DFT results

When the gas-phase ligand exchange PtCl2(CO)2 + In(CH3)3 → Pt(CH3)Cl(CO)2 + In(CH3)2Cl is calculated with ωB97X-D3(BJ), the Pt-Cl distance (reacting bond in the first reactant) is 2.28 Å, the Pt-Cl Mayer bond order (reacting bond in the first reactant) is 0.81, the Hirshfeld charge on the Pt in the first reactant is 0.33 e, the In-C distance (reacting bond in the second reactant) is 2.15 Å, the In-C Mayer bond order (reacting bond in the second reactant) is 1.03 and the Hirshfeld charge on the In in the second reactant is 0.60 e.